Computed values

We ran r²SCAN+U on LaMnCrO6 (P-31c) and found that its m_e* (DOS) is 2.6 m₀, its effective density of states at the conduction band edge at 300 K is 1e+20 cm⁻³, its spacing of the two lowest conduction bands in the spin channel of the CBM is 0.00 eV, its energy offset to the CBM of the other spin channel is 1.29 eV, its m_h* is 5.1 m₀ and its hole density-of-states effective mass is 9.0 m₀.